Compound; Space group; System; Theory; Remark; Adsorption energy per F atom relative to ½ F₂ (negative = bound, no ZPE) [eV]
Cu; Fm-3m; free-standing 1.07 nm thick (100) film, 6 atomic layers, with 7.8 F atoms/nm² adsorbed in an ordered layer on the top face; r2SCAN meta-GGA; not checked against measurements; -3.21